Simulation summary

With HISS, we obtain for a substitutional fluorine impurity (F_O) in amorphous In-Ga-Zn-O of composition In:Ga:Zn = 4:2:3 (O site originally coordinated by Ga (1.80 Å), Zn (1.89 Å) and In (2.14 Å)) (remark: a learned potential made the glass; not checked against measurements; one site in one model) a Fermi level, counted upwards from the conduction band minimum, at which the ion takes two electrons and parts into a neutral O vacancy and a distant ion (charge +1) of 0.32 eV.
With rev-vdW-DF2, we obtain for SiH3CH3* dissociation to CH3* and SiH3* on the Si-terminated TaSi2(10-12) surface at a precoverage of 7.9 Br nm⁻² (simulation cell of 1.53 nm² in the surface plane) (remark: not checked against measurements; the surface itself rearranges; an adsorbed state may be short-lived; the layer has a lower arrangement that the search missed; may include a further rebuilding of the surface) a reaction energy for separately adsorbed reactants and products of 1.68 eV.
With r2SCAN meta-GGA, we obtain for zinc blende GaN co-doped with 16.7% Ca and 16.7% Sn on the cation sites (fully relaxed, single Ga32Ca8Sn8N48 SQS) (remark: not checked against measurements) a unit-cell edge length a of 4.696 angstrom.
With rev-vdW-DF2//r²SCAN+rVV10, we obtain for the removal of one surface atom as NF3(g) on initially bare ZrN(100), after replacing 1.2 N per nm² by 3 F each (0.84 nm² cell) (remark: not checked against measurements; an upper bound) a ΔE_rem (minimum over sites found, any ligands supplied by the surface) of 16.60 eV.
Calculations on an O vacancy in the interfacial region of orthorhombic Hf0.5Zr0.5O2(100) on amorphous Al2O3 (at a depth of 0.0 Å in amorphous Al2O3 from interface 1) with r2SCAN meta-GGA (remark: one site in one model; shallow levels aren't counted; a lower structure may be missing) yield a most stable charge state for E_F at the valence band maximum of orthorhombic Hf0.5Zr0.5O2 of 2 e and a stable charge state with the Fermi level at the CBM of orthorhombic Hf0.5Zr0.5O2 of 0.00 e.
With HSE06 on r²SCAN geometries, we obtain for a recoiling Al atom in hexagonal aluminum nitride (space group P63mc) (wurtzite phase, 106 eV PKA bonded to 4 N, 192 atoms, T = 0 K, launched ~3° off [0001] and 3° off the vector to a bonded neighbor, aimed to miss the N atom 1.9 Å ahead by 0.1 Å, one MD run) (remark: not checked against measurements) a stored energy of the relaxed damage of 18.31 eV.
With r2SCAN meta-GGA, we obtain for an In atom (bonded to 6 O; 3.98 Å from the defect) at interstitial H (charge -1; as a hydroxyl; nearest metals Zn at 2.4 Å, Zn at 2.4 Å, Ga at 2.8 Å, In at 2.9 Å and Ga at 3.0 Å) in amorphous In-Ga-Zn oxide (In:Ga:Zn = 2:1:1) (remark: such values missed their lab check, which had only other elements; a learned potential made the glass; it may ionize in a larger cell; metals trap two of the electrons, and in HSE06 such forms are almost never as stable as charge +1) a ¹¹⁵In nuclear quadrupole coupling constant (C_Q) of 237 MHz and a quadrupole asymmetry parameter η of 0.30.
Calculations on cubic iron (space group Im-3m) (fully relaxed (123)[11-1] shear deformation) with RPBE (remark: not checked against measurements; functionals differ widely for this metal) yield an engineering shear strain γ at the ideal shear strength of 19.2 %.
Calculations on a Zn atom (bonded to 4 O; 3.46 Å from the defect) at an O vacancy (charge 0; the missing O was bonded to 1 Ga and 3 Zn; nearest metals Ga at 1.4 Å, Zn at 1.7 Å, Zn at 1.8 Å, Zn at 2.5 Å and Zn at 3.5 Å) in amorphous In-Ga-Zn oxide (In:Ga:Zn = 1:3:6) with LAK on r²SCAN geometries (remark: such values missed their lab check; a learned potential made the glass) yield a ⁶⁷Zn quadrupole coupling constant (C_Q) of 18.6 MHz.
With HSE06 at r²SCAN's lattice, we obtain for Ge on Ga's site next to P on N's site in wurtzite GaN (space group P63mc) (charge +1, Cs symmetry, local vibrational mode: the 2nd highest of 3, in a phonon gap) (remark: its lab check passed, but had no case like this) a wave number within the harmonic approximation of 468 cm-1.
Calculations on an O vacancy with added H near the interface of SiO2 on the polar faces of GaN (2.5 Å deep in a-SiO2 on Ga-face GaN (0001), interface 1) with HISS (remark: one site in one model; the defect moves or rebonds away from this site; the passivant doesn't stay bonded at the defect; not checked against measurements) yield an E_b(H) at constant q = +2 (vs. free H atom, E_b > 0 means bound) of 1.95 eV, a binding energy of H in the p-type limit (E_F at the GaN VBM, free-atom reference, positive if bound) of 4.94 eV and an energy released on binding a free H atom with the Fermi level in the middle of the GaN band gap of 3.16 eV.
Calculations on Al on Ge's site next to Ga on Ge's site in rutile GeO2 (space group P42/mnm) (charge -1, spin 1/2, about Cs symmetry, nucleus: Ga with 6 O at 1.89 to 2.05 Å, part of the defect, 2.05 Å from the atom with the most spin) with PBEsol on HSE06 geometries yield a ⁶⁹Ga quadrupole coupling constant of -12.7 MHz and a site spin magnetisation (Voronoi-cell integration) of -0.004 electrons.